Task: estimate the r²SCAN on r²SCAN+rVV10 geometries result for a free-standing (101) film of 6 cation layers cut from tetragonal (P42/nmc) Hf0.5Zr0.5O2 (indexed on a 3.6 × 3.6 × 5.2 Å cell, Hf and Zr in alternate planes, bare, doped with 2 In for Hf and 1 O vacancy per 45 Å² cell, dopants in the second cation layer) (remark: not checked against measurements; the doped film is only metastable).
Answer: dopant solution energy per In atom, bixbyite In2O3 consumed and monoclinic HfO2 released 0.093 eV per In and doping-induced change in the vacuum level difference (dopant-side surface minus opposite surface) -0.96 eV

Task: estimate the ωB97M-V//ωB97X-D3(BJ) result for the gas-phase addition Mo((CH3)3CN)2Cl2 + HCl → Mo((CH3)3CNH)((CH3)3CN)Cl3 (remark: not checked against measurements).
Answer: activation enthalpy at 298 K relative to the separated reactants on the singlet surface 11.2 kJ/mol

Task: estimate the harmonic transition-state theory on r²SCAN+rVV10//rev-vdW-DF2 result for the reaction BOC(CH3)(CHC(CH3)(O))* → acac* + B* on Rh(100) (acac: acetylacetonate) (remark: the same calculation in rev-vdW-DF2 missed its lab check on barriers).
Answer: log10 of the forward rate coefficient in s⁻¹ at 200 °C 1.4, log10 of the forward rate coefficient in s⁻¹ at 300 °C 3.5, log10 of the forward rate coefficient in s⁻¹ at 400 °C 4.9 and log10(k_rev/s⁻¹) at 300 °C, per site at unit coverages 4.1

Q: What does PBEsol give for (Mg, Zr)-codoped w-AlN with Mg on 16.7% and Zr on 16.7% of cation sites ((0001) film at -2% biaxial strain, one quasi-random Al32Mg8Zr8N48 cell, uniform polarization reversal through the layered hexagonal structure) (remark: not checked against measurements)?
A: The ferroelectric switching energy barrier is 357.4 meV per formula unit, the total energy change on polarization reversal with the dopant configuration frozen is -5.3 meV per formula unit and the c-axis spontaneous polarization, half the polarization change on switching is 126.0 μC cm⁻².

Task: estimate the ωB97M-V//ωB97X-D3(BJ) result for gaseous MnCp(CO)(NCMe) (name: (acetonitrile)(carbonyl)(cyclopentadienyl)manganese) (remark: a ground state's spin is unsure).
Answer: energy change of the cation on relaxation from the neutral geometry -0.55 eV

Task: estimate the HISS + one-dimensional multiphonon theory with HSE06 coupling result for the Mg(Hf) defect in ferroelectric orthorhombic hafnia (net spin 1 μB at charge -1 and 0 μB at charge -2) (remark: one charge is never the lowest (negative U); from an extrapolated curve; near or past the s-wave limit, so it only shows fast capture; such values missed their lab check badly, and real capture can be far faster).
Answer: hole trapping cross-section at room temperature, direct multiphonon mechanism, trap charge -2 before capture 6.1e-13 cm²

Task: estimate the PBEsol ΔSCF on r²SCAN+rVV10 geometries result for a surface Ru atom (bonded to 9 Ru, and to C and Hf of the adsorbate; 0.1 Å above the adsorbate-free surface's top heavy atom; one of 2 alike) beside intact adsorbed HfCp2Me2 on bare Ru(0001) (coverage 0.99 per nm²) (remark: its lab check passed, but had no case like this; partly dissociated, with a bond stretched by over 18%).
Answer: Ru 3d5/2 core-level binding energy relative to E_F (calibrated against one experimental peak) 279.71 eV and ΔBE(Ru 3d5/2) vs. the substrate peak -0.29 eV

Task: estimate the harmonic transition-state theory on optB88-vdW//rev-vdW-DF2 result for SiH2Cl2(ads) → SiHCl2(ads) + H(ads) on Si-terminated CoSi2(111) at an EtCp precoverage of 3.4 nm⁻² (1.49 nm² cell) (remark: the same calculation in rev-vdW-DF2 missed its lab check on clean surfaces' barriers; the layer has a lower arrangement that the search missed; the barrier may be too high, as the path starts above the reactants' lowest state; DFT didn't follow the whole path).
Answer: log10 of the forward rate coefficient in s⁻¹ at 200 °C 4.1, log10 of the forward rate coefficient in s⁻¹ at 300 °C 5.3, log10 of the forward rate coefficient in s⁻¹ at 400 °C 6.2 and log10 γ (reaction probability per gas-phase collision with the surface, no blocking by the layer, 300 °C) -6.3

Task: estimate the PBEsol ΔSCF on r²SCAN+rVV10 geometries result for a surface W atom (bonded to 10 W, and to 2 C and Ni of the adsorbate; level with the adsorbate-free surface's top heavy atom) beside the adsorbed product of the step Ni(CO)4 → Ni(CO)3* + CO* on bare W(110) (coverage 0.88 per nm²) (remark: its lab check passed, but had no case like this; the product may have lower forms).
Answer: W 4f7/2 core-level binding energy relative to E_F (calibrated against one experimental peak) 31.14 eV and ΔBE(W 4f7/2) vs. the substrate peak -0.25 eV

Task: estimate the HSE06 on r²SCAN geometries result for an O atom (bonded to 3 Ga; 3.48 Å from the defect) at an O vacancy with one H 2.5 Å away (charge -1; as H on metal; the missing O was bonded to 3 In; the metals nearest to the vacant site are In at 1.6 Å, In at 1.9 Å, In at 2.2 Å, Ga at 3.2 Å and In at 3.5 Å) in amorphous ternary oxide containing indium and gallium in a mole ratio of 1 to 1 (remark: such values missed their lab check; a learned potential made the glass; metals trap two of the electrons, and in HSE06 such forms are almost never as stable as charge +1).
Answer: C_Q(¹⁷O) 6.51 MHz

Task: estimate the LAK on r²SCAN geometries result for a Ga atom (bonded to 5 O; 3.58 Å from the defect) at interstitial H (charge -1; as a hydroxyl; nearest metals In at 2.6 Å, In at 2.6 Å, In at 2.8 Å, In at 2.9 Å and In at 3.3 Å) in amorphous In-Ga oxide (In:Ga = 2:1) (remark: such values missed their lab check; a learned potential made the glass; metals trap two of the electrons, and in HSE06 such forms are almost never as stable as charge +1).
Answer: ⁷¹Ga QCC (C_Q) 24.2 MHz

Task: estimate the G0W0@ωB97X-D3(BJ)//ωB97X-D3(BJ) result for gaseous WF5(NCO) (name: pentafluoro(isocyanato)tungsten) (remark: not checked against measurements).
Answer: binding energy of occupied level 7, counted from the highest, with levels of like energy grouped 18.0 eV, binding energy of occupied level 8, counted from the highest, with levels of like energy grouped 18.2 eV, binding energy of occupied level 9, counted from the highest, with levels of like energy grouped 18.5 eV, binding energy of occupied level 10, counted from the highest, with levels of like energy grouped 19.1 eV, binding energy of occupied level 11, counted from the highest, with levels of like energy grouped 20.2 eV and binding energy of occupied level 12, counted from the highest, with levels of like energy grouped 29.9 eV